Compound	System	Method	Remark	Result
tantalum(IV) sulfide (TaS$_2$)	isolated sheet, bilayer, parallel stacking, S over S	rev-vdW-DF2	-	density of electronic states g(E) within roughly 0.2 eV on either side of the Fermi level 0.757 states/eV per atom; interlayer binding energy E$_b$ of the two sheets 0.275 J/m2
NiSO	isolated sheet, 180°-twisted bilayer, O-on-Ni stacking	DFT-LDA	-	density of electronic states g(E) within roughly 0.2 eV on either side of the Fermi level 0.393 states/eV per atom
Ge$_2$P$_2$Te	isolated sheet, two monolayers stacked with a 180° twist, phosphorus above deeper-lying phosphorus	PBE+D3	-	density of electronic states g(E) within roughly 0.2 eV on either side of the Fermi level 0.381 states/eV per atom
CrPI	isolated sheet, untwisted bilayer, P facing a hollow of the other layer	rev-vdW-DF2	-	density of electronic states g(E) within roughly 0.2 eV on either side of the Fermi level 0.612 states/eV per atom; spin polarization ratio near the Fermi energy 98.91 %; maximum atom-resolved spin moment 2.381 Bohr magnetons; interlayer binding energy E$_b$ of the two sheets 0.448 J/m2
SnTe2	sheet, two layers, turned 180°, Te over Te	r²SCAN+D3(BJ)	doubtful	density of electronic states g(E) within roughly 0.2 eV on either side of the Fermi level 0.359 states/eV per atom
YInCl$_2$	isolated sheet, 180°-twisted bilayer, Cl-on-Y stacking	rSCAN	-	density of electronic states g(E) within roughly 0.2 eV on either side of the Fermi level 0.955 states/eV per atom
B2CTe	sheet, two layers, parallel, B over Te	DFT-LDA	-	density of electronic states g(E) within roughly 0.2 eV on either side of the Fermi level 0.270 states/eV per atom; interlayer binding energy E$_b$ of the two sheets 0.351 J/m2
SnSeTe	isolated sheet, two monolayers in the same orientation, tellurium above tin	LDA (VWN)	-	density of electronic states g(E) within roughly 0.2 eV on either side of the Fermi level 0.434 states/eV per atom
CdSiSeTe2	sheet, two layers, parallel, Te over Si	DFT-LDA	doubtful	density of electronic states g(E) within roughly 0.2 eV on either side of the Fermi level 0.385 states/eV per atom
VAsBr	isolated sheet, 180°-twisted bilayer, As-on-V stacking	PBE+D3(BJ)	-	density of electronic states g(E) within roughly 0.2 eV on either side of the Fermi level 0.612 states/eV per atom; spin polarization ratio near the Fermi energy -22.10 %; maximum atom-resolved spin moment 0.753 Bohr magnetons; interlayer binding energy E$_b$ of the two sheets 0.563 J/m2
niobium disulphide (NbS$_2$)	isolated sheet	DFT-LDA	-	density of electronic states g(E) within roughly 0.2 eV on either side of the Fermi level 0.855 states/eV per atom
titanium diselenide (TiSe$_2$)	isolated sheet, two monolayers in the same orientation, selenium above titanium	r²SCAN+D3(BJ)	-	density of electronic states g(E) within roughly 0.2 eV on either side of the Fermi level 0.234 states/eV per atom; interlayer binding energy E$_b$ of the two sheets 0.357 J/m2